Computed values

HSE06 ΔSCF on r2SCAN+rVV10 geometries gives an O atom (in a molecule with no bond to the surface; bonded to C; accepting an H bond from O) of intact adsorbed HCOOH on Si(100)-(2×1), with one OH and one H on each dimer, and every OH on the same side of the row (coverage 0.85 per nm²) (remark: not checked against measurements; at best metastable, as a reacted form is lower; less sure, as electrons probably drifted into a level that the hole pulls down) an O 1s BE shift (reference: O attached to C in HCOOH vapor) of -1.93 eV.
PBEsol ΔSCF on r2SCAN+rVV10 geometries predicts that an O atom (bonded to H and C, and to Hf of the surface) of intact adsorbed CF3COOH on OH-terminated amorphous HfO2 (6.7 OH nm⁻²) (adsorbed at an areal density of 0.84/nm²) (remark: not checked against measurements; one small patch, and a learned potential made the glass; at best metastable, as a reacted form is lower; a bond of the surface opens) has an O 1s core-level shift with respect to the O atom bound to H and C in gaseous CF3COOH of -3.74 eV.
r2SCAN ΔSCF predicts that an O atom (of a hydroxyl; neighbours Ga at 1.90 Å (which has 4 O), Zn at 2.00 Å (4 O); H at 0.975 Å; 0.97 Å from the defect) at an O vacancy holding two H (charge +2; as one H on metal and a hydroxyl; the missing O was bonded to 2 Ga and 1 Zn; nearest metals Ga at 1.9 Å, Ga at 2.0 Å, Zn at 2.9 Å, Ga at 3.3 Å and Ga at 3.3 Å) in a-InGaZnO (In:Ga:Zn = 1:3:2) (remark: a learned potential made the glass; without the cell's charged background, about 0.2 eV higher per unit of positive charge) has a core-electron binding energy shift ΔCEBE of O 1s from the O mean in the defect-free film of 1.89 eV.
r2SCAN ΔSCF gives the oxygen-fluorine pair (O_N–F_N) in hexagonal GaN (charge +1, atom: O with 4 Ga at 1.95 to 2.11 Å, part of the defect) (remark: such values missed their lab check) an O 1s core-level binding energy shift relative to substitutional O on the N site in charge state +1 of -0.52 eV, an initial-state contribution to the O 1s core-level shift relative to substitutional O on the N site in charge state +1 of -0.49 eV and a final-state relaxation contribution to the O 1s BE shift (reference: O on the N sublattice at charge +1) of -0.03 eV.
HSE06 ΔSCF predicts that an O atom (bonded to 1 Si at 1.66 Å and 2 Hf at 2.16 to 2.35 Å; 3.1 Å from the defect's centre; 0.4 Å into the monoclinic HfO2 from the interface) at an O vacancy (charge +2; 1.8 Å into the monoclinic HfO2 from the interface) in a stack of m-HfO2(001)/a-SiO2 heterostructure (remark: atoms' shifts narrowly missed their lab check; one small model of the interface; atoms move off their sites) has an O 1s core-level shift relative to the mean binding energy inside the defect-free monoclinic HfO2 of 1.54 eV.
HSE06 ΔSCF on r2SCAN geometries gives an O atom (neighbours Ga at 1.83 Å (which has 4 O), Zn at 2.07 Å (4 O), Zn at 2.07 Å (3 O), In at 2.14 Å (6 O); 3.06 Å from the defect) at an O vacancy (charge +2; the missing O was bonded to 1 In, 1 Ga and 1 Zn; nearest metals Zn at 2.1 Å, In at 2.5 Å, Ga at 3.0 Å, Ga at 3.1 Å and Ga at 3.5 Å) in amorphous InGaZnO4 (cooled at 270 K/ps) (remark: not checked against measurements; a learned potential made the glass; without the cell's charged background, about 0.2 eV higher per unit of positive charge) a core-electron binding energy shift ΔCEBE of O 1s from the O mean in the defect-free film of 0.55 eV.
PBEsol ΔSCF on r2SCAN+rVV10 geometries gives an O atom (in O3Ru; bonded to Ru) of reacted RuO4 (split into O3Ru (on Rh) and O (on Rh)) on bare Rh(111) (coverage 1.01 per nm²) (remark: not checked against measurements; other products may be lower) an O 1s binding energy shift relative to O bonded to Ru in gas-phase RuO4 (work function of the adsorbate-free surface added) of -4.62 eV.
r2SCAN ΔSCF on HSE06 geometries predicts that an O atom (bonded to 3 Al at 1.81 to 1.88 Å; 4.8 Å into the amorphous Al2O3 from the interface) in a stack of amorphous Al2O3 film on amorphous InGaZnO4 (remark: atoms' shifts narrowly missed their lab check; one small model of the interface; the band offset between the layers probably has the wrong sign) has a core-level shift (CLS) of O 1s from its mean binding energy at interior sites of the amorphous InGaZnO4 of 0.07 eV.
HSE06 ΔSCF on r2SCAN geometries predicts that an O atom (neighbours Ga at 1.81 Å (which has 4 O), Zn at 1.91 Å (4 O), Zn at 1.93 Å (4 O); 2.6 Å from the defect) at interstitial H (charge -1; as H on metal; nearest metals Zn at 1.6 Å, Zn at 1.8 Å, Zn at 2.8 Å, Zn at 3.2 Å and Ga at 3.3 Å) in amorphous gallium zinc oxide with an atomic Ga:Zn ratio of 1:2 (remark: not checked against measurements; a learned potential made the glass; usually not the lowest form at this charge; includes a lasting rearrangement of the glass; without the cell's charged background, about 0.2 eV higher per unit of positive charge) has a core-electron binding energy shift ΔCEBE of O 1s from the O mean in the defect-free film of 0.12 eV.
PBEsol ΔSCF on HSE06 geometries predicts that an O atom (bonded to 3 Al at 1.68 to 1.98 Å; 2.6 Å from the defect's centre; 2.9 Å into the amorphous Al2O3 from the interface at the Ga face (0001) of GaN) at an O vacancy (charge +2; 4.8 Å into the amorphous Al2O3 from the interface at the Ga face (0001) of GaN) in a stack of Al2O3/GaN(0001) interface (remark: atoms' shifts narrowly missed their lab check; one small model of the interface; the glass has partly ordered; includes a wider rearrangement of the stack; not converged with the cell's size) has an O 1s BE shift vs. the same atom without the defect of 1.21 eV and an O 1s initial-state shift referenced to the same atom without the defect of 1.29 eV.
RPBE ΔSCF on r2SCAN+rVV10 geometries predicts that an O atom (in OS; bonded to S, and to Cu of the surface) of reacted SOCl2 (split into OS (on Cu) and 2 × Cl (on Cu)) on clean (111) surface of copper (adsorbed at an areal density of 1.14/nm²) (remark: not checked against measurements; other products may be lower) has an O 1s binding energy shift relative to O bonded to S in gas-phase SOCl2 (work function of the adsorbate-free surface added) of -4.89 eV.
HSE06 ΔSCF on r2SCAN geometries predicts that Mg on Zn's site next to Mg on Zn's site in wurtzite ZnO in P63mc (charge 0, atom: O with 2 Mg at 1.96 Å and 2 Zn at 1.97 Å, 2.0 Å from the defect) (remark: such values missed their lab check) has an O 1s BE shift vs. pristine crystal of -0.12 eV.